## tetragonal cadmium beryllium selenide (CdBeSe2) in I-42d, temperature: 300, bands: hse06, carriers: holes, doping: 19
strained cells' stresses (r²SCAN+rVV10) results
longitudinal modulus, as AMSET was given it: 105 GPa

## rucklidgeite (PbBi2Te4)
strained cells' stresses (r²SCAN+rVV10) results
longitudinal modulus, as AMSET was given it: 62 GPa

## orthorhombic barium yttrium copper sulfide (BaYCuS3) in Cmcm
strained cells' stresses (r²SCAN) results
longitudinal modulus, as AMSET was given it: 100 GPa

## monoclinic cadmium zinc telluride (Cd2ZnTe3) in Cc, temperature: 600, bands: hse06, carriers: holes, doping: 19
strained cells' stresses (r²SCAN+rVV10) results
longitudinal modulus, as AMSET was given it: 68 GPa

## SnP2Se6 in R3
strained cells' stresses (r²SCAN+rVV10) results
longitudinal modulus, as AMSET was given it: 42 GPa

## rhombohedral molybdenum telluride (MoTe2) in R3m
strained cells' stresses (r²SCAN+rVV10) results
longitudinal modulus, as AMSET was given it: 75 GPa

## olivine-type CaMgGeO4
strained cells' stresses (r²SCAN+rVV10) results
longitudinal modulus, as AMSET was given it: 181 GPa

## tetragonal Mg2Zn3SeS4 in I-4m2
strained cells' stresses (r²SCAN) results
longitudinal modulus, as AMSET was given it: 103 GPa

## tetragonal Mg2SeS in P-4m2
strained cells' stresses (r²SCAN) results
longitudinal modulus, as AMSET was given it: 80 GPa

## CdIn2SnP4 in I-42m, temperature: 300, bands: hse06, carriers: holes, doping: 19
strained cells' stresses (r²SCAN+rVV10) results
longitudinal modulus, as AMSET was given it: 113 GPa

## rhombohedral bismuth scandium sulfide (BiScS3) in R3c
strained cells' stresses (r²SCAN+rVV10) results
longitudinal modulus, as AMSET was given it: 104 GPa

## K2AgTaTe4 in Fddd
strained cells' stresses (r²SCAN+rVV10) results
longitudinal modulus, as AMSET was given it: 26 GPa

## orthorhombic Bi2Se3
strained cells' stresses (r²SCAN+rVV10) results
longitudinal modulus, as AMSET was given it: 49 GPa

## tetragonal lithium indium oxide (LiInO2) in I4_1/amd
strained cells' stresses (r²SCAN) results
longitudinal modulus, as AMSET was given it: 190 GPa

## trigonal bismuth cadmium selenide (Bi4CdSe7) in P-3m1
strained cells' stresses (r²SCAN+rVV10) results
longitudinal modulus, as AMSET was given it: 64 GPa

## LiCaN in Pnma
strained cells' stresses (r²SCAN) results
longitudinal modulus, as AMSET was given it: 133 GPa

## monoclinic Ag2HgSiSeS3 in Cm, temperature: 300, carriers: electrons, doping: 19
DFT (r2SCAN) results
longitudinal modulus, as AMSET was given it: 75 GPa

## BeTe in F-43m, temperature: 600, bands: hse06, carriers: electrons, doping: 19
strained cells' stresses (r²SCAN+rVV10) results
longitudinal modulus, as AMSET was given it: 118 GPa

## rhombohedral calcium bismuth oxide (CaBiO3) in R3
strained cells' stresses (r²SCAN) results
longitudinal modulus, as AMSET was given it: 167 GPa

## orthorhombic bismuth copper telluride (BiCuTe2) in Pnma, temperature: 600, carriers: electrons, doping: 19
strained cells' stresses (r²SCAN+rVV10) results
longitudinal modulus, as AMSET was given it: 67 GPa

## Ta2Pd3Se8 in Pbam
strained cells' stresses (r²SCAN+rVV10) results
longitudinal modulus, as AMSET was given it: 62 GPa

## monoclinic Sc4SeS5 in Cm, temperature: 600, bands: hse06, carriers: electrons, doping: 19
strained cells' stresses (r²SCAN) results
longitudinal modulus, as AMSET was given it: 116 GPa

## MgTe in F-43m
strained cells' stresses (r²SCAN) results
longitudinal modulus, as AMSET was given it: 56 GPa

## orthorhombic thallium copper tin sulfide (Tl2Cu2SnS4) in Ibam
strained cells' stresses (r²SCAN) results
longitudinal modulus, as AMSET was given it: 55 GPa